Simulation summary

Crystal & Space group & Case & Theory & Lattice constant a [Å] & Lattice constant c [Å] & Density [g/cm³] & Mean distance to the nearest neighbour [Å] & Shortest distance from Zn to its first shell of neighbours [Å] & Longest distance from Zn to its first shell of neighbours [Å] \\
\hline
tetragonal Cd$_{2}$ZnS$_{2}$Se & I$\bar{4}$m2 & +0.5% (001) biaxial strain & DFT-PBEsol & 4.071 & 17.32 & 5.013 & 2.459 & 2.365 & 2.365 \\